First-principles data

Crystal & Symmetry & System & Theory & Heat of formation [eV/atom] & observed \\
\hline
Rb$_2$TlNbSe$_4$ & #121 & - & r2SCAN+rVV10 & -1.10 & - \\
SiB$_5$C & #12 & - & PBE & 0.02 & - \\
SrPd2Cd & R-3m & - & r2SCAN & -0.60 & - \\
Tb$_2$HfB$_6$ & #191 & - & PBE & -0.70 & - \\
Tl$_2$HgO$_2$ & #12 & - & rev-vdW-DF2 & -0.60 & - \\
gamma-VH2 & Fm-3m & no spin & r2SCAN & -0.24 & - \\
CaIn2Pb2 & Cmmm & - & r2SCAN+rVV10 & -0.31 & - \\
Li$_2$CrO$_4$ & #122 & - & PBE & -2.05 & Li2CrO4 (R-3): formation enthalpy = -331.9 kcal/mol (298 K) \\
MgCrSi$_2$O$_6$ & #15 & - & r2SCAN+U+rVV10 & -2.85 & - \\
DyNiGa & #62 & - & PBE & -0.65 & - \\
CaAgSeF & #129 & - & r2SCAN & -2.20 & - \\
Ca$_2$V$_3$S$_5$ & #84 & - & r2SCAN & -1.64 & - \\
TlLu$_2$SCl$_5$ & #2 & - & PBE & -1.96 & - \\
TiMnP & #62 & - & PBE & -1.03 & - \\
Sb$_2$O$_2$(SO$_4$) & #18 & spin-restricted & PBE & -1.31 & - \\
AuRb$_{3}$Te & No. 63 & - & r2SCAN+rVV10 & -0.73 & - \\
Hf$_2$Rh$_2$Sn & #127 & spin-restricted & r2SCAN & -0.81 & - \\
Cs$_2$NiAuO$_4$ & #12 & - & r2SCAN+U & -1.10 & - \\
Ti$_2$Cr$_3$Si & #194 & - & r2SCAN & -0.22 & - \\
Fe$_9$Co$_4$Si$_3$ & #215 & - & r2SCAN & -0.25 & - \\
KGeOsO$_5$ & #15 & - & r2SCAN & -1.52 & - \\
GdLuCu2Se4 & Pc & - & r2SCAN+rVV10 & -1.37 & - \\
Gd$_2$Al$_3$Ge$_4$ & #64 & - & r2SCAN & -0.47 & - \\
KGaSn$_2$Se$_6$ & #1 & - & r2SCAN+rVV10 & -0.70 & - \\
Mn$_2$Co$_4$SnSb & #141 & - & PBE & -0.08 & - \\
CoF$_2$ & #12 & - & r2SCAN+U & -2.32 & CoF2 (P42/mnm): formation enthalpy = -159 kcal/mol (single crystal, 298 K) \\
Y$_3$Mg$_{13}$ & #229 & - & PBE & -0.04 & - \\
Yb$_3$Pd$_4$Ge$_4$ & #71 & - & PBE & -0.78 & - \\
Ag2CuF4 & P21/c & - & PBE & -1.20 & - \\
Cs$_2$WS$_4$ & #36 & - & r2SCAN+rVV10 & -1.18 & - \\
Na$_4$FeO$_4$ & #2 & - & r2SCAN & -1.64 & - \\
Sr$_2$CrOsO$_6$ & #155 & - & r2SCAN+U & -2.45 & - \\